Calculations on W at the Σ7 (21-30) symmetric tilt boundary about [0001] in hcp Ru (taking the place of ruthenium atoms, 1.64 solute atoms per square nanometre) with r2SCAN + Landauer transport (remark: this method missed its lab check on pure metals' clean boundaries; may not be converged) yield a segregation-induced change in GB specific resistance of 0.064 fΩ m², a specific resistance (resistance × area) of 0.640 fΩ m², an average reflection probability R of 48.4 % and a specific Landauer conductance (per unit area) of 0.7566 ×10¹⁵ S/m².
With PBEsol + Landauer transport, we obtain for S_Ni substitution at the Σ3 (111)[1-10] STGB in CsCl-type NiAl (number of solute atoms per unit GB area = 1.76 nm⁻²) (remark: the same calculation in r2SCAN missed its lab check on pure metals' clean boundaries; may not be converged) a segregation-induced change in GB specific resistance of 0.424 fΩ m², a specific resistance (resistance × area) of 1.10 fΩ m², an average reflection probability R of 54.4 % and a specific Landauer conductance (per unit area) of 0.4933 ×10¹⁵ S/m².
With PBEsol + Landauer transport, we obtain for interstitial C at the asymmetric 61.9° grain boundary (1 -5 5)/(-7 -1 1) (Σ17) in bcc Mo (site ranked 34 of 64 from the most stable by a learned potential, 0.71 solute atoms per nm²) (remark: the same calculation in r2SCAN missed its lab check on pure metals' clean boundaries; may depend on the cell's size) a segregation-induced change in GB specific resistance of -0.018 fΩ m², a specific resistance (resistance × area) of 0.881 fΩ m², a 1 − T̄ for electrons incident from the (1 -5 5) grain (T̄ = mean transmission probability) of 51.1 %, a 1 − T̄ for electrons incident from the (-7 -1 1) grain (T̄ = mean transmission probability) of 53.5 % and a specific Landauer conductance (per unit area) of 0.5936 ×10¹⁵ S/m².
With LAK + Landauer transport, we obtain for H at the Σ3 (111)[1-10] symmetric tilt grain boundary (coherent twin) in fcc Cu (interstitial, 3.01 solute atoms per nm²) (remark: the same calculation in r2SCAN missed its lab check on pure metals' clean boundaries; the solute hardly binds there; the solute's site lies off the boundary plane; may not be converged) a segregation-induced change in GB specific resistance of 0.0639 fΩ m², a specific resistance (resistance × area) of 0.0896 fΩ m², an average reflection probability R of 9.08 % and a specific Landauer conductance (per unit area) of 1.014 ×10¹⁵ S/m².
With r2SCAN + Landauer transport, we obtain for Ta at the Σ5 (210)[001] symmetric tilt grain boundary in fcc Rh (substituting for Rh, 1.24 solute atoms per nm²) (remark: this method missed its lab check on pure metals' clean boundaries; may not be converged) a segregation-induced change in GB specific resistance of 0.060 fΩ m², a specific resistance (resistance × area) of 0.368 fΩ m², an average reflection probability R of 46.5 % and a specific Landauer conductance (per unit area) of 1.262 ×10¹⁵ S/m².